DFT results

crystal & system & theory & remark & result \\
\hline
non-crystalline SiO2 bearing 4.1 fluorine atoms per nm² & etch step (*O)SiF3 + HF(g) → *OH + SiF4(g) (HF breaking the last Si-O back bond; once the site has reacted with 1 HF), at the Si that starts bonded to F at 1.56, F at 1.57, F at 1.57 and O at 1.61 Å, whose 1.61 Å bond breaks, 1.45 nm² cell & rev-vdW-DF2//r²SCAN+rVV10 & not checked against measurements; one patch of a glass that a learned potential made; one site of one small amorphous model; the surface is metastable, as it has a lower form & pre-reaction adsorption energy (negative = favorable) -0.20 eV; E(separated products) − E(separated reactants) -0.30 eV; E(adsorbed products) − E(separated reactants) -0.44 eV; desorption energy of the gas-phase product 0.14 eV \\
silicon (100)-(2×1) with a single fluorine on each dimer atom & etch step F2(g) → F (on a further Si) + F (on its neighbour Si and a further Si), with the surface's Si-Si parted (the first reaction of F2 near the Ge-Si back bond of (*Si)2GeF2; once the site has reacted with 1 F2; Ge in place of the reacting Si atom), 1.18 nm² cell & HSE06-D3(BJ)//r²SCAN+rVV10 & not checked against measurements & pre-reaction adsorption energy, negative for a bound state -0.02 eV; reaction energy from the separated reactants to the product -5.35 eV \\
H-terminated Si0.5Ge0.5(001)-(2×1), pseudomorphically strained to Si (−2.0%) & reaction BH3(g) + H* → BH2* + H2(g) (exchange with a surface group; the two bonds swap partners) at a surface Si atom, 2.36 nm² cell & HSE06-D3(BJ)//r²SCAN+rVV10 & not checked against measurements; one random arrangement of the alloy & adsorption energy prior to reaction, negative for binding -0.89 eV \\